Computed values

TiCu2Al (space group Fm-3m), on the lattice of TiIr2Al; LDA (VWN); DOS near E_F (about ±0.2 eV) 0.457 states/eV per atom; ⟨v_F⟩ 4.674 10⁵ m/s
Pr2O2Se (space group P-3m1), on the lattice of Pr2O2S; MS-B86bl (remark: doubtful: the cell isn't fully relaxed); DOS near E_F (about ±0.2 eV) 1.733 states/eV per atom; spin polarisation near the Fermi level 100 %; maximum spin magnetic moment on a single atom 1.902 μB
Pd₂BaAs₂ (space group C2/m, No. 12), under 3 GPa; BLYP (remark: doubtful); DOS near E_F (about ±0.2 eV) 0.430 states/eV per atom
RuNi3Ge2Si2 (space group Amm2), +2% uniaxial strain along [010]; DFT-r2SCAN; DOS near E_F (about ±0.2 eV) 0.176 states/eV per atom; E_strain 1.358 meV/atom; uniaxial tensile stress (negative in compression) 2.146 GPa